Calculated properties

Calculations on the Ge–Zr complex (Ge(Al)–Zr(Al)) in sapphire (Al2O3) (charge -1, spin 1/2, about C3 symmetry, nucleus: Zr with 6 O at 2.01 to 2.18 Å, part of the defect, 2.68 Å from the atom with the most spin) with PBEsol on HSE06 geometries yield a quadrupolar coupling constant of ⁹¹Zr of -7.77 MHz and an atomic spin population (Voronoi partitioning) of 0.192 electrons.

Calculations on the Mg–Zr complex (Mg(Al)–Zr(Al)) in 2H-AlN (charge -1, spin 1/2, about Cs symmetry, nucleus: Zr with 5 N at 1.99 to 2.73 Å, part of the defect and with the most spin) with DD-PBE0 on HSE06 geometries (remark: not checked against measurements) yield a quadrupolar coupling constant of ⁹¹Zr of -26.0 MHz.

Calculations on the P–vacancy complex (P(Si)–V(Zr)) in ZrSiO4 in #141 (charge 0, spin 1/2, about C1 symmetry, nucleus: Zr with 8 O at 1.97 to 2.38 Å, 2.38 Å from the atom with the most spin) with PBEsol on HSE06 geometries (remark: this charge is never the stable one) yield a quadrupolar coupling constant of ⁹¹Zr of -43.7 MHz and an atomic spin population (Voronoi partitioning) of -0.009 electrons.

With r²SCAN on HSE06 geometries, we obtain for Ni at the Zr position in monoclinic ZrO2 in #14 (charge -1, spin 1/2, about C1 symmetry, nucleus: Zr with 7 O at 2.05 to 2.30 Å, 3.8 Å from the atom with the most spin) (remark: not checked against measurements) a quadrupolar coupling constant of ⁹¹Zr of -27.4 MHz.

Calculations on the N–Y complex (N(O)–Y(Zr)) in HfZrO4 in #7 (polar orthorhombic phase, Hf and Zr in alternate (001) planes, charge +1, spin 1/2, on the O site with 2 Hf and 1 Zr at a mean 2.11 Å, about C1 symmetry, nucleus: Zr with 7 O at 1.99 to 2.26 Å, 2.99 Å from the atom with the most spin) with DD-PBE0 on HSE06 geometries yield a quadrupolar coupling constant of ⁹¹Zr of -34.9 MHz and an atomic spin population (Voronoi partitioning) of 0.003 electrons.

With DD-PBE0 on HSE06 geometries, we obtain for the Ti–Zr complex (Ti(Hf)–Zr(Hf)) in monoclinic HfO2 (charge -2, spin 1, about C1 symmetry, nucleus: Zr with 7 O at 1.96 to 2.31 Å, part of the defect, 3.91 Å from the atom with the most spin) (remark: not checked against measurements) a quadrupolar coupling constant of ⁹¹Zr of -33.6 MHz.

With PBEsol on HSE06 geometries, we obtain for the Hf–Zr complex (Hf(Y)–Zr(Y)) in cubic Y2O3 in #206 (charge +1, spin 1/2, on the Y site with 6 O at a mean 2.28 Å and the Y site with 6 O at a mean 2.28 Å, about C1 symmetry, nucleus: Zr with 6 O at 2.11 to 2.26 Å, part of the defect and with the most spin) (remark: not checked against measurements) a quadrupolar coupling constant of ⁹¹Zr of -29.3 MHz.

With DD-PBE0 on HSE06 geometries, we obtain for the Ga–Zr complex (Ga(Si)–Zr(Si)) in low quartz (SiO2) (charge 0, spin 1/2, about C1 symmetry, nucleus: Zr with 4 O at 1.90 to 2.05 Å, part of the defect, 2.05 Å from the atom with the most spin) (remark: HSE06, which gave the structure, may spread the hole too far) a quadrupolar coupling constant of ⁹¹Zr of 23.2 MHz and an atomic spin population (Voronoi partitioning) of -0.005 electrons.